Computed values

formula  space group  theory  remark  formation energy [eV per atom]  measured
WSnS2Se2  P2/m  r²SCAN+rVV10  doubtful: it includes the strain energy of another functional's geometry  -0.4  -
ZrCoSi2  Pmn2_1  MACE-MPA-0 (machine-learned potential)  -  -0.6  -
rutile VO2  -  PBE  doubtful  -2.3  formation enthalpy -713 kJ/mol, or -2.46 eV/atom (tetragonal)
InZn8Y2Li  Pmmm  PBE  -  -0.3  -
tetragonal PbTiO3  P4mm  MACE-MPA-0 (machine-learned potential)  -  -2.5  formation enthalpy -286.5 kcal/mol, or -2.485 eV/atom (distorted CaTiO3 type, 298 K)
MnMoB4  Pmmm  PBEsol  -  -0.3  -
Hf2ScAuO6  Pmm2  LDA  doubtful: it includes the strain energy of another functional's geometry  -3.0  -
Ni2YB2Ge  I4/mmm  PBEsol  -  -0.2  -